{"compound": "TiMoN2", "space_group": "#164", "method": "PBEsol", "⟨vF⟩ [10⁵ m/s]": 3.708}
{"compound": "Li2CaSi", "space_group": "P4/mmm", "method": "PW91", "⟨vF⟩ [10⁵ m/s]": 3.671}
{"compound": "ordered RuGe0.5Si0.5", "space_group": "#123", "method": "PBEsol", "remark": "doubtful", "⟨vF⟩ [10⁵ m/s]": 7.752}
{"compound": "PdCoO2 delafossite", "method": "PBE", "⟨vF⟩ [10⁵ m/s]": 4.262}
{"compound": "Heusler MnCo2Sb", "space_group": "#225", "method": "LDA", "⟨vF⟩ [10⁵ m/s]": 4.186, "highest spin moment of any atom [Bohr magnetons]": 3.656}
{"compound": "GdPd3", "space_group": "Pm-3m", "method": "PBE", "⟨vF⟩ [10⁵ m/s]": 4.908, "highest spin moment of any atom [Bohr magnetons]": 7.069}
{"compound": "Au", "space_group": "Im-3m", "method": "r2SCAN", "⟨vF⟩ [10⁵ m/s]": 14.95}
{"compound": "L11 NiCu", "space_group": "R-3m", "method": "revPBE", "⟨vF⟩ [10⁵ m/s]": 3.348}
{"compound": "hcp iridium", "method": "WC", "remark": "doubtful", "⟨vF⟩ [10⁵ m/s]": 5.276}
{"compound": "La3Mg", "space_group": "Pm-3m", "method": "optB88-vdW", "remark": "doubtful", "⟨vF⟩ [10⁵ m/s]": 3.309}
{"compound": "Janus PtSSe", "space_group": "P3m1", "method": "LDA", "⟨vF⟩ [10⁵ m/s]": 4.204}
{"compound": "B1 cerium monosulfide", "method": "WC", "⟨vF⟩ [10⁵ m/s]": 1.675}